DFT results

Formula & Symmetry & System & Theory & Result \\
\hline
KPtSn & Pnma & (101) surface & r2SCAN & E$_{ads}$(O) from r2SCAN 0.14 eV; r2SCAN-calculated adsorption energy E$_{ads}$ for CO -1.51 eV; atomic oxygen adsorption energy minus CO adsorption energy from the r²SCAN meta-GGA 1.65 eV \\
KRh$_{3}$O$_{6}$ (0001) surface & P6$_{3}$/m, no. 176 & - & r2SCAN & E$_{ads}$(O) from r2SCAN 3.38 eV \\
MnCoPtSn (122) surface & Pmmn, no. 59 & - & r2SCAN & E$_{ads}$(O) from r2SCAN -0.64 eV \\
Sc$_{2}$GeSe (010) surface & Cmcm, no. 63 & - & r2SCAN & E$_{ads}$(O) from r2SCAN 0.08 eV \\